beta-trisilicon tetranitride, defect pair of H in an interstitial position and a B dopant on a Si site (Hᵢ–B(Si)), overall spin moment 1 μB when the defect charge is -1, 0 μB when it is -2, metastable arrangement when it is -2 | HSE06 (remark: one charge is never the lowest (negative U); it has rearranged away from the named sites; the pair isn't bound at some charges; one vibration describes it poorly; from an extrapolated curve; such barriers missed their lab check, and real ones can be far lower) | classical hole-capture energy barrier from the crossing of the configuration-coordinate curves, initial charge -2 0.62 eV
monoclinic hafnium(IV) oxide (P2₁/c), Te dopant on an O site (Te(O)), O site, CN = 4 (Hf), d_avg = 2.20 Å, M = 1 μB (q = +5), 0 μB (q = +4), metastable at q = +4 | HISS (remark: it has rearranged away from the named sites; one charge is never the lowest (negative U); an unsure charge correction; the host also self-traps holes; such barriers missed their lab check, and real ones can be far lower) | classical hole-capture energy barrier from the crossing of the configuration-coordinate curves, initial charge +4 0.12 eV | Marcus barrier for hole capture in charge state +4 0.08 eV
4H-carborundum, Ni in an interstitial position (Niᵢ), overall spin moment 1 μB when the defect charge is +1, 0 μB when it is 0 | DD-r²SCAN (remark: from an extrapolated curve; such barriers missed their lab check, and real ones can be far lower) | classical hole-capture energy barrier from the crossing of the configuration-coordinate curves, initial charge 0 0.19 eV
low quartz (silicon(IV) oxide), silicon–oxygen divacancy (V(Si)–V(O)), overall spin moment 0 μB when the defect charge is 0, 1 μB when it is -1, metastable arrangement when it is -1 | DD-r²SCAN (remark: a lower electronic state was found; one vibration describes it poorly; such barriers missed their lab check, and real ones can be far lower) | classical thermal barrier for electron capture from the 1D configuration-coordinate model, starting charge state 0 0.01 eV | Marcus activation energy for electron capture by the defect in charge state 0 0.01 eV | classical hole-capture energy barrier from the crossing of the configuration-coordinate curves, initial charge -1 0.24 eV | Marcus barrier for hole capture in charge state -1 0.02 eV
c-elemental silicon, C–vacancy pair (V(Si)–C(Si)), overall spin moment 1 μB when the defect charge is -1, 0 μB when it is -2 | DD-r²SCAN (remark: the spin is unsure; a lower electronic state was found; such barriers missed their lab check, and real ones can be far lower) | classical thermal barrier for electron capture from the 1D configuration-coordinate model, starting charge state -1 0.05 eV | Marcus activation energy for electron capture by the defect in charge state -1 0.03 eV | Marcus barrier for hole capture in charge state -2 0.49 eV
wurtzite gallium mononitride, N-on-Ga antisite (N(Ga)), overall spin moment 0 μB when the defect charge is 0, 1 μB when it is -1, metastable arrangement when it is 0 | HISS (remark: from an extrapolated curve; such barriers missed their lab check, and real ones can be far lower) | classical hole-capture energy barrier from the crossing of the configuration-coordinate curves, initial charge -1 0.51 eV